Calculated properties

pristine NiAl (110) facet, surface Al atom (bonded to 6 Ni and 4 Al, and to C of the adsorbate; 0.1 Å above the adsorbate-free surface's top heavy atom; one of 2 alike) beside intact adsorbed thiophene, coverage 1.08 × 10¹⁴ cm⁻² by r2SCAN ΔSCF on r2SCAN+rVV10 geometries (remark: its lab check passed, but had no case like this) => E_B(Al 2p3/2) − E_B(substrate Al 2p3/2) 0.06 eV, Al 2p3/2 XPS shift due to initial-state effects, measured from the substrate's own peak 0.11 eV, Al 2p3/2 core-level shift from the substrate line (final-state part only) -0.05 eV
non-crystalline Al2O3 carrying 7.2 OH per nm² of surface, surface Al atom (bonded to 4 O, and to Si of the adsorbate; 1.4 Å below the adsorbate-free surface's top heavy atom) beside reacted SiH2 (turned into H3OSi (with OH from the slab, on Al)), coverage 0.90 × 10¹⁴ cm⁻² by PBEsol ΔSCF on r2SCAN+rVV10 geometries (remark: its lab check passed, but had no case like this; one small patch, and a learned potential made the glass; the surface is metastable, as it has a lower form; other products may be lower) => E_B(Al 2p3/2) − E_B(substrate Al 2p3/2) 0.09 eV
pristine RuAl (110) facet, surface Al atom (bonded to 6 Ru and 4 Al; level with the surface's top heavy atom; one of 8 alike) by PBEsol ΔSCF on r2SCAN+rVV10 geometries (remark: its lab check passed, but had no case like this) => E_B(Al 2p3/2) − E_B(substrate Al 2p3/2) 0.15 eV
pristine AlN (10-10) facet, surface Al atom (bonded to 3 N, and to Cl of the adsorbate; 0.1 Å below the adsorbate-free surface's top heavy atom) beside intact adsorbed SiMe3Cl, coverage 1.08 × 10¹⁴ cm⁻² by PBEsol ΔSCF on r2SCAN+rVV10 geometries (remark: its lab check passed, but had no case like this; at best metastable, as a reacted form is lower) => E_B(Al 2p3/2) − E_B(substrate Al 2p3/2) 0.64 eV